1. AlIn<sub>3</sub>Sb<sub>2</sub>As<sub>2</sub> (C2), pressurized to 1.5 GPa: SevenNet-l3i5 (machine-learned potential) volume 30.3 Å³ per atom
2. TaPd (P4/nmm), -0.8% uniaxial strain along [100]: DFT-HSE06 volume 16.3 Å³ per atom
3. HgSrSi (P6<sub>3</sub>/mmc): SCAN volume 25.9 Å³ per atom
4. W<sub>3</sub>NiB<sub>4</sub> (Cm): DFT-PBEsol volume 9.9 Å³ per atom